Calculated properties

PBE0-D3(BJ) run on the gas-phase reaction SiF3Br → SiF3 + Br finished: Si-Br distance to the leaving ligand in the reactant = 2.159 Å, total Wiberg-Mayer bond order to the leaving ligand = 1.01, relaxed force constant of the bond that breaks = 282 N/m, Bader charge on the leaving ligand in the reactant = -0.69 e, electronic dissociation energy to unrelaxed fragments = 422 kJ/mol